Calculated properties

compound  system  method  remark  squared thickness-mode coupling factor k_t² [%]
wurtzite GaN with 16.7% Ca and 16.7% Ti on the cation sublattice  stress-free, one quasi-random Ga32Ca8Ti8N48 cell  HSE  not checked against measurements  3.2
wurtzite AlN with 8.33% Mg and 8.33% Hf on the cation sublattice  (0001) film at -2% biaxial strain, one quasi-random Al40Mg4Hf4N48 cell  GGA-PBEsol  the same calculation in r2SCAN+rVV10 missed its lab check  6.9
wurtzite GaN alloyed with La at 16.7% of the cation sites  (0001) film at -3% biaxial strain, one quasi-random Ga40La8N48 cell  GGA-PBEsol  not checked against measurements  0.6
wurtzite AlN alloyed with Y at 50% of the cation sites  stress-free, one quasi-random Al24Y24N48 cell  HSE  the same calculation in r2SCAN+rVV10 missed its lab check  22.1
wurtzite AlN with 4.17% Ga and 4.17% Y on the cation sublattice  stress-free, one quasi-random Al44Ga2Y2N48 cell  HSE  the same calculation in r2SCAN+rVV10 missed its lab check  7.6
wurtzite AlN:Zr with 6.25% cation-site substitution and 2.08% of cation sites vacant for charge compensation  stress-free, one quasi-random Al44Zr3N48 cell  HSE  the same calculation in r2SCAN+rVV10 missed its lab check  12.3
wurtzite GaN alloyed with In at 8.33% of the cation sites  (0001) film at +3% biaxial strain, one quasi-random Ga44In4N48 cell  GGA-PBEsol  not checked against measurements  4.0
wurtzite AlN with Lu on 16.7% of the cation sites  stress-free, one quasi-random Al40Lu8N48 cell  HSE  the same calculation in r2SCAN+rVV10 missed its lab check  11.4